- wurtzite GaN in P63mc, Sc on Ga's site next to a vacancy of N, charge -1, spin 1, about Cs symmetry, nucleus: Ga with 3 N at 1.99 to 2.00 Å, 2.87 Å from the atom with the most spin: hybrid DFT (HSE06) (remark: the ground state is unsure; the isotropic part lacks core polarization) isotropic ⁶⁹Ga hyperfine coupling a 711 MHz, axial ⁶⁹Ga hyperfine coupling b (A∥ = a + 2b) 25.0 MHz
- a-Ru₄₅Al₃₀C₂₅, melt-and-quench method: DFT (PBEsol) (remark: some light atoms bonded to each other; a learned potential made the glass) density of states at the Fermi level 0.48 states/(eV atom)
- Si-substituted InAlP₂ (P-4m2, 6.25% of Al atoms replaced, dopant density 6.8×10²⁰ cm⁻³), ordered alloy, neutral dopants in a periodic supercell, undoped r2SCAN lattice parameters, without SOC: HSE06 on r²SCAN geometries (remark: this method missed its lab check; the sampled k-points may miss some valleys) Fermi level above the valence band edge 2.483 eV, optical effective mass of the electrons 0.454 m_e, unscreened plasma energy 1.44 eV
- gaseous CuCl, name: copper monochloride: B2GP-PLYP-D3(BJ)//ωB97X-D3(BJ) (remark: this method's mean absolute error is over its lab check's limit) adiabatic electron affinity 1.33 eV
- reactant-side complex in the gas-phase protolytic ligand exchange Al(CH₃)₃ + CH₃C(O)OH → Al(CH₃C(O)O)(CH₃)₂ + CH₄, spin multiplicity 1: PBE0-D3(BJ)//ωB97X-D3(BJ) (remark: not checked against measurements) enthalpy at 298 K relative to the separated reactants -91.6 kJ/mol
- outward diffusion of H at the Si-terminated PtSi(011) surface, axes b < a < c, the most weakly bound atom of an adsorbed layer of 10.1 H atoms/nm² (8 per cell), with the others left on the surface, from its most stable site up to 2.37 Å deep to that on the surface: BEEF-vdW on rescaled rev-vdW-DF2 geometries (remark: not checked against measurements) overall barrier (without zero-point energy) 0.31 eV
- gas-phase oxidative addition Pt(acac)2 + CH3OH → PtH(CH3O)(acac)2, acac: acetylacetonate: transition-state theory with Eckart tunneling on ωB97M-V//ωB97X-D3(BJ) (remark: this method missed its lab check on rates; may be far slower at low pressure) log10 of the rate constant in cm³ molecule⁻¹ s⁻¹ (100 °C, high-pressure limit) -41.0, log10 of the rate constant in cm³ molecule⁻¹ s⁻¹ (200 °C, high-pressure limit) -35.4, log10 of the rate constant in cm³ molecule⁻¹ s⁻¹ (300 °C, high-pressure limit) -31.6, log10 of the rate constant in cm³ molecule⁻¹ s⁻¹ (400 °C, high-pressure limit) -28.9
- zincblende gallium monoarsenide in F4̄3m, C substituting for As paired with a missing As atom (C_As–v_As), charge +2, Cs symmetry, local vibrational mode: the 2nd highest of 3: DFT (r2SCAN) share of the mode's kinetic energy (on the defect's C) 0.94, share of the mode's kinetic energy (on a Ga 2.05 Å from the defect's C, the higher in share of 2 such) 0.03, share of the mode's kinetic energy (on a Ga 2.05 Å from the defect's C, the lower in share of 2 such) 0.03, angle of the motion from a ⟨110⟩ direction (for the defect's C) 0 degrees
- gaseous MgH(NEt2)⁺, doublet, cation of: (diethylamido)hydridomagnesium: ωB97X-D3(BJ) Mg-H distance (center to ligand) 1.663 Å, Mg-N distance 2.060 Å, H-Mg-N angle 180 degrees
- N adsorbed on Ti(0001), 1.9 N/nm², most stable site: r²SCAN+rVV10 on rescaled rev-vdW-DF2 geometries (remark: the same calculation in rev-vdW-DF2 missed its lab check on pure metals; magnetic, but relaxed without spin) adsorption energy (N taken from gaseous NH3 minus 3/2 H2, negative if exothermic) -2.41 eV
- bare Mo(110), band of the antisymmetric C-H stretch of CH3 bonded to three Mo (the lower in wavenumber of 2 such; one mode per cell) at the reacting site after the step AlMe3 → AlMe2* + Me*, 1.1 nm² cell: rev-vdW-DF2 (remark: such values missed their lab check in r2SCAN+rVV10; the product may have lower forms) harmonic wavenumber 2693 cm-1
- R3m InGaZnO₄ with 11.1% of the Zn atoms replaced by Ta (1.4×10²¹ cm⁻³), crystal with separate Ga and Zn layers, neutral dopants in a periodic supercell, undoped r2SCAN lattice parameters, Cs site symmetry, without SOC: LAK on r²SCAN geometries (remark: not checked against measurements; another form is close in energy, and other methods may prefer it) Fermi level above the conduction band edge (undoped host with as many electrons in jellium) 1.854 eV